Calculated properties

| crystal | symmetry | functional | magnetic moment [μB/atom] |
|---|---|---|---|
| gamma-Nb4N3 | I4/mmm | r²SCAN | 0.00 |